DFT results

crystal  symmetry  theory  volume [Å3/atom]
iridium(VI) oxide (IrO<sub>3</sub>)  R-3c, no. 167  DFT (PBEsol)  11